Calculated properties

With r2SCAN+U, we obtain for CuAl2BO6 (space group Pnma) a largest atomic magnetic moment of 0.98 μ_B, a net magnetization of 0.00 T and a magnetic energy difference ΔE = E_other − EFM (lowest-energy other order) of -39 meV per magnetic atom. With r2SCAN, we obtain for Cr5Se8 (space group C2/m, #12) (remark: the magnetic order is undecided) a largest atomic magnetic moment of 3.07 μ_B, a net magnetization of 0.62 T, an absolute DOS spin polarization at EF of 91 % and a magnetic energy difference ΔE = E_other − EFM (lowest-energy other order) of 0.0 meV per magnetic atom. As measured, Pt3Co (L1_2 ordered, Pm-3m) has an ordered moment of 1.64 μB (for Co, bulk, chemically ordered, polarized neutron scattering). As measured, Pt3Co (Pm-3m) has a saturation magnetisation of 0.377 T. Calculations on Pt3Co (space group R-3m, #166) with r2SCAN yield a largest atomic magnetic moment of 2.22 μ_B, a net magnetization of 0.61 T, an absolute DOS spin polarization at EF of 32 % and a magnetic energy difference ΔE = E_other − EFM (lowest-energy other order) of 7 meV per magnetic atom. With r2SCAN, we obtain for U3Zr2C5 (space group C2/m) a largest atomic magnetic moment of 0.83 μ_B, a net magnetization of 0.00 T and an absolute DOS spin polarization at EF of 0.00 %. Calculations on Ta8Cu6NaO24 (space group Pm-3, #200) with r2SCAN (remark: the magnetic order is undecided) yield a largest atomic magnetic moment of 0.18 μ_B, a net magnetization of 0.03 T, an absolute DOS spin polarization at EF of 100 % and a magnetic energy difference ΔE = E_other − EFM (lowest-energy other order) of 1 meV per magnetic atom. Calculations on Os3VTi2 (space group P-3m1, #164) with r2SCAN (remark: the magnetic order is undecided) yield a largest atomic magnetic moment of 0.25 μ_B, a net magnetization of 0.04 T, an absolute DOS spin polarization at EF of 40 % and a magnetic energy difference ΔE = E_other − EFM (lowest-energy other order) of 1 meV per magnetic atom. With r2SCAN+U, we obtain for Mo9Al10FeO30 (space group P1, #1) a largest atomic magnetic moment of 3.69 μ_B and a magnetic energy difference ΔE = E_other − EFM (lowest-energy other order) of -101 meV per magnetic atom. Calculations on WIrO6 (space group P2_1/c, #14) with r2SCAN yield a largest atomic magnetic moment of 0.62 μ_B, a net magnetization of 0.00 T, an absolute DOS spin polarization at EF of 0.00 % and a magnetic energy difference ΔE = E_other − EFM (lowest-energy other order) of -84 meV per magnetic atom. With r2SCAN, we obtain for Al2PtFe (space group P4/mmm, #123) a largest atomic magnetic moment of 2.16 μ_B, a net magnetization of 0.00 T, an absolute DOS spin polarization at EF of 0.00 % and a magnetic energy difference ΔE = E_other − EFM (lowest-energy other order) of -149 meV per magnetic atom. Calculations on Ir2Gd3Te (space group Pmn2_1, #31) with r2SCAN+rVV10 (remark: the magnetic order is undecided) yield a largest atomic magnetic moment of 7.06 μ_B, a net magnetization of 1.72 T, an absolute DOS spin polarization at EF of 14 % and a magnetic energy difference ΔE = E_other − EFM (lowest-energy other order) of -0.3 meV per magnetic atom. Calculations on Ti2MnO5 (space group C2/c, #15) with r2SCAN yield a largest atomic magnetic moment of 4.07 μ_B, a net magnetization of 0.00 T and a magnetic energy difference ΔE = E_other − EFM (lowest-energy other order) of -22 meV per magnetic atom. With r2SCAN, we obtain for Mg2Y (space group Cmcm, #63) (remark: the magnetic order is undecided) a largest atomic magnetic moment of 0.28 μ_B, a net magnetization of 0.03 T, an absolute DOS spin polarization at EF of 7 % and a magnetic energy difference ΔE = E_other − EFM (lowest-energy other order) of 1 meV per magnetic atom.